Calculated properties

We ran r2SCAN+rVV10 on beta-ZrNBr and found that its crystallographic density Dx is 5.47 g/cc, its ΔE vs. competing phases is -189 meV/atom and its cohesive energy (E_coh) is 6.03 eV per atom.
When GaNiLaGe2 (space group Imm2, #44) is calculated with r²SCAN, the crystallographic density Dx is 7.32 g/cc, the cohesive energy (E_coh) is 4.51 eV per atom and the N(EF) is 0.344 per eV per atom.
We ran r²SCAN on Al2PdCa (space group Cmcm, #63) and found that its crystallographic density Dx is 4.16 g/cc, its ΔE vs. competing phases is 1 meV/atom and its N(EF) is 0.40 per eV per atom.
We ran r2SCAN+rVV10 on BaPbSnF6 (space group Cmcm) and found that its crystallographic density Dx is 5.77 g/cc, its ΔE vs. competing phases is 66 meV/atom and its cohesive energy (E_coh) is 4.62 eV per atom.
We ran r²SCAN on FeSc3C4 (space group Immm, #71) (spin-paired calculation) and found that its crystallographic density Dx is 4.49 g/cc, its cohesive energy (E_coh) is 6.38 eV per atom and its N(EF) is 0.384 per eV per atom.
We ran r²SCAN on Lu2Pd (space group I4/mmm) and found that its crystallographic density Dx is 10.68 g/cc, its ΔE vs. competing phases is 80 meV/atom, its cohesive energy (E_coh) is 4.83 eV per atom and its N(EF) is 0.77 per eV per atom.
When BaAgSeF (space group Cmme) is calculated with r²SCAN, the crystallographic density Dx is 5.98 g/cc, the ΔE vs. competing phases is 26 meV/atom and the cohesive energy (E_coh) is 4.32 eV per atom.
We ran r²SCAN on Sc2ThCaSi2 (space group P21/m, #11) and found that its crystallographic density Dx is 4.83 g/cc, its ΔE vs. competing phases is 65 meV/atom, its cohesive energy (E_coh) is 4.83 eV per atom and its N(EF) is 0.60 per eV per atom.
When TbNi2P2 (space group I4/mmm) is calculated with r²SCAN, the crystallographic density Dx is 8.06 g/cc, the ΔE vs. competing phases is -15 meV/atom and the N(EF) is 0.30 per eV per atom.
When Ni4HoSb2 (space group P42/mnm, #136) is calculated with r²SCAN, the crystallographic density Dx is 9.58 g/cc, the ΔE vs. competing phases is 96 meV/atom and the N(EF) is 0.61 per eV per atom.
We ran PBE on GaIr2KSi (space group I4mm, #107) and found that its crystallographic density Dx is 9.02 g/cc, its cohesive energy (E_coh) is 4.90 eV per atom and its N(EF) is 0.20 per eV per atom.
We ran r²SCAN on Ti2InB2 (space group P-6m2) and found that its crystallographic density Dx is 5.98 g/cc, its ΔE vs. competing phases is -24 meV/atom, its cohesive energy (E_coh) is 5.63 eV per atom and its N(EF) is 0.27 per eV per atom.
We ran r2SCAN+rVV10 on TiLi4S4 (space group I-4, #82) (spin-paired calculation) and found that its crystallographic density Dx is 1.94 g/cc and its cohesive energy (E_coh) is 4.07 eV per atom.
We ran optB86b-vdW on ZrOSe (space group P4/nmm, #129) and found that its crystallographic density Dx is 6.91 g/cc.
When Er8Li2H8S9 (space group R3m, #160) is calculated with r²SCAN, the crystallographic density Dx is 6.99 g/cc and the ΔE vs. competing phases is 16 meV/atom.
When GeS (space group Pca21) is calculated with r2SCAN+D4, the crystallographic density Dx is 3.72 g/cc and the ΔE vs. competing phases is 69 meV/atom. Measurements on GeS (amorphous) find a density of 3.31 g/cm³.